{"compound": "a parallel bilayer of ZrS2 on GaSe in AbbA AbC stacking", "system": "sites lettered from the bottom, anions in capitals, strained to a common lattice", "method": "optB86b-vdW", "remark": "not checked against measurements", "electrostatic potential step (vacuum above minus below) [mV]": -188.4}
{"compound": "(3 NH2 + 1 NH3) per 4 top Al atoms on AlN(0001)", "system": "reaction NH2* + butanal → N=C4H8* + H2O, 1.00 nm² surface unit cell", "method": "optB88-vdW//r2SCAN+rVV10", "remark": "r2SCAN+rVV10 missed its lab check on barriers; a higher saddle may lie on the way; a lower path may exist; a lower, reacted state exists; other bonds change too; the polar slab has an unscreened field", "activation barrier (from the adsorbed state) [eV]": 2.17}
{"compound": "aminated monoclinic HfO2(001), with 3.8 bridging NH2 and 3.8 bridging OH per nm²", "system": "reaction aniline → NHPh* + H* (by N-H scission), 1.06 nm² cell", "method": "r2SCAN+rVV10", "remark": "the slab has a lower form", "H-N distance at the transition state (a bond that the reaction forms) [Å]": 1.23, "N-Hf distance at the transition state (a bond that the reaction forms) [Å]": 2.32, "N-H distance at the transition state (a bond that the reaction breaks) [Å]": 1.40, "lower bound on the transition state's imaginary frequency [cm-1]": 919}
{"compound": "polar orthorhombic (Pca21) HfO2 with Ta on 12.5% of the cation sites and compensating vacancies on 3.12% of the cation sites", "system": "stress-free, one quasi-random Hf27Ta4O64 cell, uniform polarization reversal with the polar and spacer layers swapping roles", "method": "r2SCAN+rVV10", "volume per cation site (at the transition state) [Å³]": 34.91, "theoretical band gap (at the transition state) [eV]": 4.41}
{"compound": "α-cristobalite SiO2(101) with 4.9 single silanols per nm²", "system": "reaction O-MoCl4* + BH3 → O-MoHCl3* + BH2Cl (ligand swap with a co-reactant; following O-H* + MoCl5 → O-MoCl4* + HCl; the grafted Mo is bonded to one O of the surface), 1.63 nm² cell", "method": "RPBE//r2SCAN+rVV10", "remark": "not checked against measurements", "activation barrier (from the adsorbed state) [eV]": 0.74, "transition-state energy (relative to the separated reactants) [eV]": 0.26, "reverse barrier (from the adsorbed products) [eV]": 0.33, "overall barrier (largest rise from any state to a later one, desorption included) [eV]": 0.74}
{"compound": "an extra Ga atom in porous organosilicate glass (SiCOH) with two methyl groups to three Si", "system": "charge +1, Fermi level at mid-gap, mean over cells' lowest sites", "method": "r2SCAN+rVV10 on r2SCAN geometries", "remark": "not checked against measurements; the glass is a bond-switching model", "solution energy (against bulk Ga) [eV]": 1.44, "solution energy (against a free Ga atom) [eV]": -1.60}
{"compound": "one Al atom on free-standing pristine monolayer 1H-MoS2, at 6% biaxial tension", "system": "as adsorbed", "method": "r2SCAN+rVV10", "Bader charge of Al [e]": 1.02, "shortest Al-S distance [Å]": 2.59, "shortest Al-Mo distance [Å]": 3.19}
{"compound": "a-InGaZnO4 (cooling rate 3 K/ps)", "system": "Zn atom (bonded to 5 O; 3.83 Å from the defect) at an O vacancy holding two H (charge 0; as two H on metals; the missing O was bonded to 3 In and 1 Zn; nearest metals Zn at 1.9 Å, In at 2.2 Å, In at 2.2 Å, In at 2.3 Å and Ga at 3.1 Å)", "method": "HSE06 on r2SCAN geometries", "remark": "such values missed their lab check; a learned potential made the glass", "quadrupole coupling C_Q of ⁶⁷Zn [MHz]": -24.3}
{"compound": "monoclinic (P21/c) ZrO2 with Sc on 3.12% of the cation sites and V on 3.12% of the cation sites", "system": "stress-free, one quasi-random Zr30ScVO64 cell", "method": "DFT-r2SCAN", "remark": "not checked against measurements", "shortest edge of the pseudocubic cell [Å]": 5.148, "middle edge of the pseudocubic cell [Å]": 5.194, "longest edge of the pseudocubic cell [Å]": 5.352}
{"compound": "the reaction CHC* → C2* + H* on Si-terminated NiSi2(111)", "method": "rev-vdW-DF2", "remark": "this method missed its lab check", "activation barrier from the adsorbed reactant [eV]": 1.29}
{"compound": "Sb_4 on clean α-Al2O3(0001)", "system": "most stable of the structures adsorbed flat", "method": "r2SCAN+rVV10", "remark": "the flat form isn't level", "shortest Sb-Sb distance within the cluster [Å]": 2.80, "shortest distance to a surface O atom [Å]": 2.17, "net Bader charge on the cluster [e]": 0.02, "net Hirshfeld spin moment on the cluster [μB]": 0.0, "adhesion energy against the free cluster frozen in this shape (positive if bound) [eV]": 2.62}
{"compound": "alpha-Ga2O3", "space_group": "R-3c", "system": "interstitial N", "method": "DD-RSH-CAM", "remark": "a lower state may be missing; a charge may not be stable; the host's gap may be too wide; this method missed its lab check", "transition level above valence band (-1/-3) [eV]": 5.84, "transition level below conduction band (-1/-3) [eV]": 0.07}